DFT results

When a neutral N vacancy (site 2 of 3) in Ti5NbC3N3 [P3m1] (48-atom cell) is calculated with r²SCAN, the electronic density of states near the Fermi level (within about 0.4 eV) is 0.323 states/eV per atom.